Calculated properties

* Y$_4$Te$_3$SeS$_3$ in C2, no. 5: LDA (remark: doubtful: it includes the strain energy of another functional's geometry) enthalpy of mixing ΔH$_{mix}$ from the C2/m end members Y$_4$Te$_3$S$_4$ and Y$_4$Te$_3$Se$_4$ 3.501 meV per atom